When RuO2 (P42/mnm) (-1% uniaxial strain along [001]) is calculated with optB88-vdW, the softest optical mode frequency at q = 0 (negative if unstable) is 159.9 cm-1.
When a sheet of GaSe (+1% uniaxial strain along a shortest lattice vector) is calculated with PET-OMAD-S (machine-learned potential), the softest optical mode frequency at q = 0 (negative if unstable) is 48.66 cm-1.